{"compound": "tetragonal Ni4Ag3", "space_group": "I4/mmm", "method": "DFT-r2SCAN", "near-Fermi-level density of states (DOS, window half-width ≈ 0.2 eV) [states/eV per atom]": 0.818, "spin polarisation in the vicinity of the Fermi level [%]": -61.84, "Voigt–Reuss–Hill shear modulus [GPa]": 48.40, "polycrystalline Young's modulus (Hill) [GPa]": 130.6, "C11 [GPa]": 225.7, "C12 [GPa]": 90.67}
{"compound": "rhombohedral NaCu3Te2", "space_group": "R-3m", "method": "DFT-PBEsol", "remark": "doubtful: this method may have relaxed the cell to another structure than the given one", "volume per atom [A^3/atom]": 20}
{"compound": "orthorhombic CaBF5", "space_group": "Pmn2_1", "method": "DFT-HSE06", "computed lowest direct band-gap energy E_dir [eV]": 10.12, "median photon energy of the optical transitions [eV]": 19.63}
{"compound": "Tl2SiS3", "space_group": "C2/m", "method": "DFT-r2SCAN", "volume per atom [A^3/atom]": 27}